First-principles data

compound & system & functional & remark & result \\
\hline
Ca-doped BaZrO3 perovskite (1 Ca replacing Ba per 8 f.u.) & stress-free, space group Pm & DD-PBE0 on r²SCAN+rVV10 geometries & not checked against measurements & calculated energy gap 5.16 eV \\
alpha-cristobalite SiO2 (101) surface, single silanol coverage 4.9 /nm² & reaction O-H* + Ir(MeCp)(chd) → O-Ir(chd)* + MeCpH (first ligand exchange; chd = 1,3-cyclohexadiene), 1.63 nm² slab cell & transition-state theory on r²SCAN+rVV10 & this method missed its lab check on barriers; the products lie above the transition state & common logarithm of the rate constant in s⁻¹ for the adsorbed reactant to cross the barrier at 100 °C -7.9; common logarithm of the rate constant in s⁻¹ for the adsorbed reactant to cross the barrier at 200 °C -3.7; common logarithm of the rate constant in s⁻¹ for the adsorbed reactant to cross the barrier at 300 °C -0.9; common logarithm of the rate constant in s⁻¹ for the adsorbed reactant to cross the barrier at 400 °C 1.1 \\
wurtzite AlN doped with 8.33% In on the cation sites & (0001) film, equibiaxial strain +2%, one SQS realization, cell contents Al44In4N48 & r²SCAN+rVV10 & - & mean Bader charge on Al atoms 2.50 e; mean Bader charge on In atoms 1.56 e; mean Bader charge on N atoms -2.42 e \\
gaseous SiHBrI2 & name: bromodiiodosilane & r²SCAN-D4//ωB97X-D3(BJ) & not checked against measurements & adiabatic IE with rearrangement upon ionization 9.16 eV; vertical electron affinity 0.27 eV; adiabatic EA 1.56 eV; anion VDE 2.67 eV \\